Simulation summary

crystal & system & method & remark & stiffness tensor element c11 [GPa] & stiffness tensor element c12 [GPa] & stiffness tensor element c13 [GPa] & stiffness tensor element c33 [GPa] & stiffness tensor element c44 [GPa] \\
\hline
wurtzite AlN with Sr on 4.17% of the cation sites and Zr on 4.17% of the cation sites & stress-free, one quasi-random Al44Sr2Zr2N48 cell, single domain & HSE06 & not checked against measurements & 355 & 138 & 115 & 326 & 108 \\